## trigonal CSi3 [P3m1, No. 156]
LDA results
remark: doubtful: it includes the strain energy of another functional's geometry
formation energy per atom: 0.32 eV atom⁻¹

## monoclinic KO3Cl [P21/m]
LDA results
formation energy per atom: -1.00 eV atom⁻¹
measured: formation enthalpy = -93.5 kcal/mol (298 K)

## 3R-molybdenum(IV) selenide
PBE+D3(BJ) results
formation energy per atom: -0.68 eV atom⁻¹
measured: MoSe2 (P63/mmc): formation enthalpy = -0.8098 eV/atom (298 K, fluorine combustion calorimetry)

## tetragonal ordered Ba0.75Sr0.25FCl [I4mm, No. 107]
GGA-PBE results
formation energy per atom: -3.28 eV atom⁻¹

## In5PAs4 [I-4m2]
PET-MAD-S 1.6 (machine-learned potential) results
formation energy per atom: -0.38 eV atom⁻¹

## ZrTiSi2 [Pmc21]
PET-OMat-S (machine-learned potential) results
formation energy per atom: -0.82 eV atom⁻¹

## tetragonal Nb2CN [P4/mmm, No. 123]
PET-OMAD-S (machine-learned potential) results
formation energy per atom: -0.91 eV atom⁻¹

## orthorhombic TiNbGe2 [Cmmm, No. 65]
GGA-PBE results
remark: doubtful: it includes the strain energy of another functional's geometry
formation energy per atom: -0.31 eV atom⁻¹

## orthorhombic magnesium silicon nitride
GGA-PBEsol results
formation energy per atom: -1.32 eV atom⁻¹

## orthorhombic TiNbSi4 [Amm2, No. 38]
r²SCAN results
formation energy per atom: -0.48 eV atom⁻¹

## Heusler Ni2MgSn
SevenNet-0 (machine-learned potential) results
formation energy per atom: -0.28 eV atom⁻¹

## tetragonal Hf3C2N [I4/mmm, No. 139]
r²SCAN results
remark: doubtful: it includes the strain energy of another functional's geometry
formation energy per atom: -1.51 eV atom⁻¹